DFT results

[PBE+D3(BJ)] AlIn [No. 123]: density of states within about 0.4 eV of the Fermi energy = 0.437 states/eV per atom
[r2SCAN] InI [Cmcm], +1.6% uniaxial strain along [010], other dimensions held: average distance from each atom to its closest neighbor = 3.241 Å, minimum distance from I to its nearest neighbors = 3.241 Å, d_max from I to its first coordination shell = 3.474 Å